* CsCaH2F (P4/mmm): DFT-LDA mean high-frequency relative permittivity 3.209, direction-averaged n(0) 1.791, refractive index difference n_e − n_o -0.016
* Ca2AlGaTa2O10 (C2): EV93 mean high-frequency relative permittivity 3.870, direction-averaged n(0) 1.967